We ran PBEsol on InGaZnO4 (R3m) (+2% [11-20] uniaxial strain, lateral dimensions fixed) (remark: doubtful) and found that its direction-averaged hole mass mh (harmonic mean) is 0.977 m0. We ran r2SCAN on TlF (F-43m) (remark: doubtful) and found that its direction-averaged hole mass mh (harmonic mean) is 1.432 m0. When wurtzite AlP is calculated with r2SCAN, the direction-averaged hole mass mh (harmonic mean) is 0.474 m0, the VRH shear modulus G is 50.61 GPa, the E_VRH is 128.1 GPa, the C11 is 165.6 GPa and the C12 is 61.76 GPa. We ran r2SCAN+D3(BJ) on LiInO2 (P4/nmm) (remark: doubtful) and found that its direction-averaged hole mass mh (harmonic mean) is 2.634 m0. When rhombohedral perovskite LaAlO3 is calculated with PBE+D3(BJ), the direction-averaged hole mass mh (harmonic mean) is 1.652 m0. When MgPb2TeO6 (Fm-3m) is calculated with TPSS (remark: doubtful), the direction-averaged hole mass mh (harmonic mean) is 0.925 m0. When MgZn5S4Te2 (P3m1) ((0001) plane strained biaxially by +4.5%, remaining dimensions unchanged) is calculated with PBEsol (remark: doubtful: the gap is so narrow that the bands may be inverted), the direction-averaged hole mass mh (harmonic mean) is 0.295 m0. We ran PBEsol on MnAl2Te4 (I-42m) (under +5.4% shear between [001] and [100]) and found that its direction-averaged hole mass mh (harmonic mean) is 0.714 m0 and its largest atomic spin magnetic moment is 4.119 Bohr magnetons. When AlB5N6 (P-62m) (+3% axial strain in the [1-100] direction) is calculated with r2SCAN+D3(BJ) (remark: doubtful), the direction-averaged hole mass mh (harmonic mean) is 1.165 m0. We ran PBE+D3(BJ) on ordered In0.5Ga0.5P (P3m1) and found that its direction-averaged hole mass mh (harmonic mean) is 0.181 m0. We ran r2SCAN on hexagonal InGaO3 (P63/mmc) (at 3 GPa) and found that its direction-averaged hole mass mh (harmonic mean) is 1.592 m0. We ran LDA on InGaAl2O6 (R3) (-3.6% biaxial strain in the (0001) plane, other dimensions held) and found that its direction-averaged hole mass mh (harmonic mean) is 2.559 m0, its elastic strain energy is 51.06 meV atom⁻¹ and its direction-averaged in-plane stress σip (positive for tension) is -25.48 GPa. When Y3NbO7 (Cmmm) (pressurized to 10 GPa) is calculated with r2SCAN, the direction-averaged hole mass mh (harmonic mean) is 1.498 m0. We ran PBE on ScGaSi2O7 (C2) and found that its direction-averaged hole mass mh (harmonic mean) is 2.215 m0. When ordered Mg0.4Zn0.6O (Imm2) ((001) in-plane biaxial strain of -1%) is calculated with r2SCAN, the direction-averaged hole mass mh (harmonic mean) is 1.200 m0, the elastic strain energy is 0.858 meV atom⁻¹ and the direction-averaged in-plane stress σip (positive for tension) is -1.136 GPa. We ran LAK on ordered Sn0.25Si0.75O2 (P3) (pressurized to 1.5 GPa) and found that its direction-averaged hole mass mh (harmonic mean) is 2.339 m0. We ran LDA on InScAl2O6 (Cm) and found that its direction-averaged hole mass mh (harmonic mean) is 2.114 m0. We ran PBE+U on Ti2GeO6 (C2) (remark: doubtful) and found that its direction-averaged hole mass mh (harmonic mean) is 2.886 m0. We ran GLLB-SC on a 2D sheet of YInSe2Cl2 (constrained to the YInTe2Cl2 lattice) and found that its direction-averaged hole mass mh (harmonic mean) is 1.226 m0. We ran AM05 on In2AlP2As (P3m1) ((0001) in-plane biaxial strain of -1.5%) and found that its direction-averaged hole mass mh (harmonic mean) is 0.154 m0. We ran PBE+D3(BJ) on Ga4TeSe2S (P3m1) and found that its direction-averaged hole mass mh (harmonic mean) is 0.244 m0, its VRH shear modulus G is 19.13 GPa, its E_VRH is 47.67 GPa, its C11 is 88.81 GPa and its C12 is 22.40 GPa. We ran PBE on ordered Mg0.5Zn0.5O (P3m1) and found that its direction-averaged hole mass mh (harmonic mean) is 0.857 m0. We ran rev-vdW-DF2 on WMoS3Se (P3m1) (+1% biaxial strain in the (0001) plane) and found that its direction-averaged hole mass mh (harmonic mean) is 0.741 m0, its elastic strain energy is 2.833 meV atom⁻¹ and its direction-averaged in-plane stress σip (positive for tension) is 2.567 GPa. We ran PBE on HfZr2O6 (C2) (+2.4% axial strain in the [100] direction) (remark: doubtful) and found that its direction-averaged hole mass mh (harmonic mean) is 2.184 m0. When PbBi2HfO6 (R32) (pressurized to 6 GPa) is calculated with mBJ, the direction-averaged hole mass mh (harmonic mean) is 0.705 m0. When GaAlBN3 (P3m1) is calculated with r2SCAN, the direction-averaged hole mass mh (harmonic mean) is 0.565 m0. When YBi2O4Cl (P4/mmm) (+1.5% uniaxial strain along [001]) is calculated with PBEsol, the direction-averaged hole mass mh (harmonic mean) is 0.922 m0, the elastic strain energy is 1.014 meV atom⁻¹ and the uniaxial stress (tension positive) is 1.301 GPa. When TiO2 (Fd-3m) is calculated with MS2 (remark: doubtful), the direction-averaged hole mass mh (harmonic mean) is 1.379 m0. Experimentally, TiO2 (anatase, I41/amd) has a hole mass of 0.8 m_e (298 K). When GeSi2N4 (Pm) is calculated with PBEsol, the direction-averaged hole mass mh (harmonic mean) is 1.147 m0. When ordered Mg0.25Zn0.75O (Cm) (+1% axial strain in the [001] direction) is calculated with PBEsol, the direction-averaged hole mass mh (harmonic mean) is 0.609 m0, the elastic strain energy is 0.388 meV atom⁻¹ and the uniaxial stress (tension positive) is 1.157 GPa. When alpha-GaPO4 (P3121) is calculated with PBE+D3(BJ) (remark: doubtful), the direction-averaged hole mass mh (harmonic mean) is 6.832 m0. We ran PBE on In3AlGa2N6 (P31m) (+3% uniaxial strain along [0001], other dimensions held) and found that its direction-averaged hole mass mh (harmonic mean) is 0.211 m0.